Task: estimate the r2SCAN result for YRu2Ge2 (I4/mmm, No. 139).
Answer: bulk modulus 147 GPa